tetragonal TiW4 in #87 was studied in r²SCAN, where its single-crystal elastic constant C33 equals 464.8 GPa, its single-crystal elastic constant C44 equals 100.2 GPa, its polycrystalline Poisson's ratio ν (Hill average) equals 0.316, its longitudinal wave velocity of the polycrystalline aggregate equals 5.036 km s⁻¹, its speed of sound (shear waves, polycrystal) equals 2.612 km s⁻¹ and its Debye temperature from elastic constants equals 346.6 K. monoclinic Li7Mg5Ni4Ag2 in #8 (+0.5% equibiaxial strain in (001)) was studied in GGA-PBEsol, where its volume per atom equals 14.9 Å³ per atom. Within BEEF-vdW, orthorhombic Ta3W2Co in #65 (lattice fixed to that of Ta3W2Mo) is found to have a net spin moment of 0.17 Bohr magnetons per atom. orthorhombic CoIrNi2Si4 in #25 was studied in LDA, where its net spin moment equals 0.01 Bohr magnetons per atom. Zn7S3Se4 in Imm2 (+1% biaxial strain in the (001) plane, other dimensions held) was studied in HSE06, where its calculated E_gap equals 2.51 eV. Within LDA, tetragonal Ba2Mo2NO5 in #123 (remark: doubtful: it includes the strain energy of another functional's geometry) is found to have an E_f of -2.63 eV atom⁻¹. rhombohedral CdInSbS in #160 was studied in BEEF-vdW, where its polycrystalline shear modulus in the Voigt-Reuss-Hill approximation equals 16.47 GPa, its VRH Young's modulus equals 43.18 GPa, its single-crystal elastic constant C11 equals 62.96 GPa, its single-crystal elastic constant C12 equals 26.11 GPa, its single-crystal elastic constant C13 equals 23.12 GPa and its single-crystal elastic constant C33 equals 71.43 GPa. LaRu2GeSi in I4mm (+1.5% biaxial strain in the (001) plane) was studied in HLE17, where its mean density of states in a window of roughly ±0.2 eV centred on E_F equals 0.546 states/eV per atom.